Calculated properties

PBE0-D3(BJ) gives the gas-phase reaction LaCl → La + Cl (remark: a ground state's spin is unsure) a r(La-Cl), leaving ligand, reactant geometry of 2.512 angstrom, a summed Wiberg-Mayer bond order to the departing ligand of 1.21, a relaxed force constant (1/compliance constant) of the scissile bond of 178 N/m, a total Bader charge of the departing ligand in the reactant complex of -0.70 e and a De to unrelaxed fragments of 513 kJ mol⁻¹. RPBE on r2SCAN+rVV10 geometries gives a hexagonal wurtzite Al0.75Sc0.25N(0001) slab between the Zr-terminated (111) surfaces of two ZrN electrodes shorted together (8 cation planes thick, ordered alloy with zigzag chains of the rarer cation, rock-salt ZrN strained to fit the film, abrupt single-domain model) (remark: the same calculation in HSE06 missed its lab check; a band edge is near the Fermi level in r2SCAN+rVV10, so carriers may spill into the film) an n-type SBH (polarization away from the interface) of 0.23 eV, a conduction-band offset from the electrode Fermi level (P toward the interface) of 1.32 eV, a φBp at the interface where P points from the electrode into the film of 3.61 eV and a hole Schottky barrier height with polarization pointing toward the interface of 2.53 eV. r²SCAN predicts that the θ-CuAl2 (101)[010] symmetric tilt grain boundary with Ni replacing Cu (1.08 solute atoms per nm²) (remark: not checked against measurements; a lower structure of the clean boundary exists) has a lowest segregation energy relative to the same kind of site in bulk CuAl2 (negative if bound) of -0.10 eV. ωB97M-V//ωB97X-D3(BJ) predicts that the gas-phase oxidative addition CoCp(CO) + N2H4 → Co(NH2)2Cp(CO) (remark: this method missed its lab check on transition metals' reaction enthalpies) has a ΔHr(T = 298 K) of -32.0 kJ mol⁻¹, a reaction Gibbs energy ΔrG at 100 °C and 1 bar of 35.0 kJ mol⁻¹, a reaction Gibbs energy ΔrG at 200 °C and 1 bar of 52.5 kJ mol⁻¹, a reaction Gibbs energy ΔrG at 300 °C and 1 bar of 69.6 kJ mol⁻¹ and a reaction Gibbs energy ΔrG at 400 °C and 1 bar of 86.4 kJ mol⁻¹. r2SCAN+rVV10 gives polar orthorhombic (Pca21) HfO2 with La on 6.25% of the cation sites, Y on 6.25% of the cation sites and compensating vacancies on 3.12% of the O sites (stress-free, one quasi-random Hf28La2Y2O62 cell, single domain, axis 1 the long one and 3 along the polarization as counted from fluorite) (remark: not checked against measurements) a d33 of -1.8 pm/V, a d31 of 1.4 pm/V, a d32 of -2.9 pm/V, a d15 of 0.7 pm/V, a d24 of 12.4 pm/V and an effective d33,f of a film clamped by its substrate, along c of -2.41 pm/V. GGA-PBEsol gives the Σ3 (11-1)/(-1-15)[1-10] asymmetric tilt grain boundary in CsCl-type RhAl (remark: not checked against measurements) a work of separation of 4.16 J m-2. r2SCAN ΔSCF on r2SCAN+rVV10 geometries predicts that a Si atom (in Cl2Si; bonded to 2 Cl, and to O and Al of the surface) of reacted SiCl2 (turned into Cl2HOSi (with OH from the slab, on Al)) on a-Al2O3 with OH coverage of 7.2 nm⁻² (coverage 0.90 per nm²) (remark: its lab check passed, but had no case like this; one small patch, and a learned potential made the glass; the surface is metastable, as it has a lower form; other products may be lower) has an EB(Si 2p3/2) (adsorbate-free surface E_vac = 0, calibrated to one experimental line) of 106.65 eV. LAK on r2SCAN geometries predicts that an O atom (bonded to 2 Ga and 1 Zn; 3.05 Å from the defect) at an O vacancy holding two H (charge +2; as one H on metal and a hydroxyl; the missing O was bonded to 3 Ga; nearest metals Ga at 1.6 Å, Ga at 2.0 Å, Ga at 2.3 Å, Zn at 3.1 Å and Ga at 3.2 Å) in gallium zinc oxide (amorphous, 2 Ga per 1 Zn) (remark: such values missed their lab check; a learned potential made the glass) has an oxygen-17 quadrupolar coupling C_Q of 4.38 MHz. HSE06 + Boltzmann transport with a constant relaxation time gives CaAl2Ge2 in #164 (r2SCAN structure) (remark: the same calculation in r2SCAN missed its lab check on Hall coefficients for a constant mean free path; its Fermi surface is small, so slight doping could change this greatly; the mean Hall coefficient's sign depends on the scattering that is assumed; so anisotropic that a polycrystal's value can lie far from the mean) a 295 K ordinary Hall coeff. (low field, B along a, − for electrons, + for holes) of 178 ×10⁻¹⁰ m³/C, an ordinary Hall resistivity per unit field ρH/B at 295 K for weak B along c (negative for electron-like conduction) of 200 ×10⁻¹⁰ m³/C and an orientationally averaged weak-field ordinary Hall coefficient at 295 K of 186 ×10⁻¹⁰ m³/C. r2SCAN+rVV10 gives a polar o-phase (Pca21) HfO2 (111) film with 5 layers of metal ions and vacuum on both sides (polar axis c, with 2 × (F⁻ added on the positive face and O replaced by F on the negative face) per 45 Å² cell) (remark: not checked against measurements) a layer-resolved ECoN, cation layer 1 from the positive (P+) polar surface of 6.0, a layer-resolved ECoN, cation layer 2 from the positive (P+) polar surface of 6.8, a layer-resolved ECoN, cation layer 3 from the positive (P+) polar surface of 6.8, a layer-resolved ECoN, cation layer 4 from the positive (P+) polar surface of 6.7 and a layer-resolved ECoN, cation layer 5 from the positive (P+) polar surface of 6.0. HSE gives calcium- and titanium-codoped wurtzite GaN, with 4.17% and 4.17% of cation sites occupied, respectively (stress-free, one quasi-random Ga44Ca2Ti2N48 cell, single domain) (remark: not checked against measurements) a second-order elastic constant C11 of 337 GPa, a second-order elastic constant C12 of 133 GPa, a second-order elastic constant C13 of 104 GPa, a second-order elastic constant C33 of 354 GPa and a second-order elastic constant C44 of 92 GPa. GGA-PBEsol predicts that antipolar orthorhombic (Pbca) ZrO2 with Ni on 9.38% of the cation sites and compensating vacancies on 4.69% of the O sites (stress-free, one quasi-random Zr29Ni3O61 cell) (remark: not checked against measurements) has a theoretical Eg (counting any defect levels) of 0.69 eV. GGA-PBEsol gives a single Ru adatom on I-covered Rh(111) (θ_I = 0.25 ML) (remark: not checked against measurements; the adatom is metastable, as it's lower once it enters or rearranges the surface; functionals disagree on its spin; the added element's arrangement is assumed) a ΔE_hop, easy direction of 0.217 eV. CCSD(T)-corrected RPA+rSE//r2SCAN+rVV10 predicts that SiCl4 at the mono-H-terminated Si(111) surface, one H per topmost Si (coverage 0.87 per nm², intact) (remark: not checked against measurements) has an E_slab+ads − E_slab − E_ads,free of -0.28 eV. LAK on r2SCAN geometries gives an O atom (bonded to 3 In and 1 Zn; 3.83 Å from the defect) at an O vacancy holding two H (charge +2; as one H on metal and a hydroxyl; the missing O was bonded to 2 In, 1 Ga and 1 Zn; nearest metals In at 1.6 Å, Ga at 2.4 Å, In at 2.5 Å, Zn at 2.8 Å and In at 3.7 Å) in amorphous InGaZnO_x (In/Ga/Zn molar ratio 4/1/1) (remark: such values missed their lab check; a learned potential made the glass; the sign means little, as η is near 1) an oxygen-17 quadrupolar coupling C_Q of -1.60 MHz. HSE06 on r2SCAN+rVV10 geometries gives wurtzite Al0.75Sc0.25N alloyed with Ga at 16.7% of the cation sites ((0001) film at 0% biaxial strain, one quasi-random Al28Sc12Ga8N48 cell) (remark: this method missed its lab check) a theoretical Eg (counting any defect levels) of 4.79 eV.